Calculated properties

Q: What does PBEsol give for Va_V⁰ (4-fold site) in VCoNiSi3 (No. 160) (36-atom supercell)?
A: The near-Fermi-level density of states (DOS, window half-width ≈ 0.4 eV) is 0.340 states/eV per atom.

Task: estimate the PBE result for Sb_Si in orthorhombic platinum monosilicide (No. 62) (dopant: Sb, 6.25%).
Answer: near-Fermi-level density of states (DOS, window half-width ≈ 0.4 eV) 0.275 states/eV per atom

Task: estimate the PBE result for ScZr3Si4 (Imm2).
Answer: near-Fermi-level density of states (DOS, window half-width ≈ 0.4 eV) 0.398 states/eV per atom

Task: estimate the r²SCAN+rVV10 result for Ti5CN4 (No. 12).
Answer: near-Fermi-level density of states (DOS, window half-width ≈ 0.4 eV) 0.363 states/eV per atom

Q: What does PBEsol give for Te_Br in a sheet of titanium(III) bromide (dopant: Te, 16.7%)?
A: The near-Fermi-level density of states (DOS, window half-width ≈ 0.4 eV) is 0.389 states/eV per atom, the spin polarization near the Fermi level is 73.90 %, the total spin magnetic moment of the cell is 1.021 μ_B and the largest on-site spin moment is 0.497 μ_B.

Q: What does r²SCAN give for Vac_Ti⁰ (site 2 of 3) in Ti4Ge3Si5 (No. 5) (36-atom supercell)?
A: The near-Fermi-level density of states (DOS, window half-width ≈ 0.4 eV) is 0.387 states/eV per atom.

Task: estimate the WC result for Ti2InN MAX phase.
Answer: near-Fermi-level density of states (DOS, window half-width ≈ 0.4 eV) 0.509 states/eV per atom

Task: estimate the PBEsol result for Ti2TaNiPd2Ge3 (No. 38).
Answer: near-Fermi-level density of states (DOS, window half-width ≈ 0.4 eV) 0.609 states/eV per atom and formation energy referenced to the Amm2 phases of Ti2TaPd3Ge3 and Ti2TaNi3Ge3 2.199 meV/atom

Q: What does AM05 give for Vac_As⁰ in InAlAsSb (No. 160) (28-atom supercell)?
A: The near-Fermi-level density of states (DOS, window half-width ≈ 0.4 eV) is 0.390 states/eV per atom.

Q: What does PBE give for Li3Zr2Ir3B (No. 160) (remark: doubtful)?
A: The near-Fermi-level density of states (DOS, window half-width ≈ 0.4 eV) is 0.478 states/eV per atom.

Task: estimate the r²SCAN result for Co_Ni⁰ in IrCo2NiAl4 (No. 25) (32-atom supercell).
Answer: near-Fermi-level density of states (DOS, window half-width ≈ 0.4 eV) 0.315 states/eV per atom, spin polarization near the Fermi level 29.21 %, total spin magnetic moment of the cell 5.557 μ_B and largest on-site spin moment 0.854 μ_B

Task: estimate the PBEsol result for MnFeTi2O6 (No. 146) (remark: not the ground state; doubtful: the average over energy may be far from the value at the Fermi level itself, and can even change the other way).
Answer: near-Fermi-level density of states (DOS, window half-width ≈ 0.4 eV) 0.456 states/eV per atom and spin polarization near the Fermi level -57.56 %

Q: What does r²SCAN give for Al_Ni (next to 6 Co, 4 Fe and 2 Ni) in Fe2Co3Ni3 (No. 69) (dopant: Al, 16.7%)?
A: The near-Fermi-level density of states (DOS, window half-width ≈ 0.4 eV) is 0.672 states/eV per atom, the spin polarization near the Fermi level is -56.19 %, the total spin magnetic moment of the cell is 23.99 μ_B and the largest on-site spin moment is 2.916 μ_B.

Q: What does rev-vdW-DF2 give for As_Si (next to 6 Si, 5 Ti and 1 W) in WTi3Si2Ge2 (No. 6) (1 in every 8 substituted)?
A: The near-Fermi-level density of states (DOS, window half-width ≈ 0.4 eV) is 0.644 states/eV per atom.

Q: What does PBE give for Sr2RuFeO6 (No. 225) (remark: not the ground state; doubtful)?
A: The near-Fermi-level density of states (DOS, window half-width ≈ 0.4 eV) is 0.462 states/eV per atom.

Task: estimate the LAK result for NbSi3C4 (No. 156).
Answer: near-Fermi-level density of states (DOS, window half-width ≈ 0.4 eV) 0.272 states/eV per atom